First-principles data

* TaNbO5 (Pmc2_1, No. 26): PBE average volume per atom 18 A^3/atom
* PtS2 (P-3m1), +2% biaxial strain in the (0001) plane: LDA energy relative to the unstrained structure 10.08 meV atom⁻¹, average of the two in-plane principal stresses (tension taken as positive) 4.949 GPa
* ZrWS4 (P-6m2, No. 187), under biaxial strain of +2% in the (0001) plane: LDA (remark: doubtful: the average over energy may be far from the value at the Fermi level itself, and can even change the other way) density of states within about 0.2 eV of the Fermi energy 0.221 states/eV per atom
* Nb4C2PS (P-6m2, No. 187), under biaxial strain of +1.2% in the (0001) plane: PBE cell parameter a 3.342 Å, cell parameter along the c axis 11.51 Å, mass per unit volume 6.841 g/cc, average nearest-neighbor distance 2.321 Å, shortest bond length from S to its first coordination sphere 2.635 Å, longest center-to-vertex distance in the S coordination polyhedron 2.635 Å
* Ta3NbRu4 (Pmmm, No. 47): MACE-MPA-0 (machine-learned potential) ΔE_f -0.3 eV atom⁻¹
* PtAu (P-6m2): PBE average volume per atom 17 A^3/atom
* CeAsO (P4/nmm, No. 129): PBE net spin moment 0.2 μB per atom
* HfVN2 (Pmmm): PBE ΔE_f -1.4 eV atom⁻¹
* SrAl2HfO6 (R32, No. 155): HSE06@PBE theoretical bandgap energy 5.6 eV
* In4Se3S, 2D sheet: PBEsol electron band mass 0.19 mₑ
* TaNbP2 (Imm2, No. 44): PET-OMat-S (machine-learned potential) minimum optical phonon frequency ω_min at the Γ point (imaginary modes negative) 59.42 1/cm
* PdCoOSe (R3m, No. 160): PBEsol Debye temperature from elastic constants 294.7 K
* Ag5CuSn2 (Pm, No. 6), -2% [010] uniaxial strain: r²SCAN average volume per atom 18 A^3/atom
* CSi2O6 (C2): LDA electron band mass 0.54 mₑ
* ScNbO4 (P-4m2, No. 115), using the AlNbO4 cell parameters: PBE reciprocal of the direction-averaged inverse hole effective mass 1.176 mₑ
* HfZrNi2Sn2 (R3m, No. 160), under biaxial strain of +1.5% in the (11-20) plane: PBE average volume per atom 20 A^3/atom
* Ba2SmPaO6 (Fm-3m): MACE-MPA-0 (machine-learned potential) minimum optical phonon frequency ω_min at the Γ point (imaginary modes negative) -152.4 1/cm
* GaAlSbAs (R3m): PBEsol reciprocal of the direction-averaged inverse hole effective mass 0.111 mₑ
* In2TeS (Ama2, No. 40), pressurized to 4 GPa: LDA average volume per atom 24 A^3/atom
* Bi2InGaO6 (P-6m2, No. 187): PBEsol average volume per atom 14 A^3/atom
* Mg2SSe (P3m1, No. 156), pressurized to 2 GPa: PBE theoretical bandgap energy 2.9 eV
* NbO2 (Fm-3m, No. 225): PBE (remark: doubtful: it includes the strain energy of another functional's geometry) ΔE_f -2.3 eV atom⁻¹ [measured: NbO2 (I41/a): formation enthalpy -799.3 kJ/mol (298 K)]
* Sn2Ge3Si3 (P3m1, No. 156): PBEsol Hill-averaged shear modulus G_H 37.73 GPa, Young's modulus E in the Hill approximation 94.91 GPa, single-crystal elastic constant C11 115.6 GPa, single-crystal elastic constant C12 45.32 GPa, single-crystal elastic constant C13 30.35 GPa, single-crystal elastic constant C33 144.9 GPa
* In3Al2GaSe6, sheet: HSE06@PBE theoretical direct gap E_g,dir 2.640 eV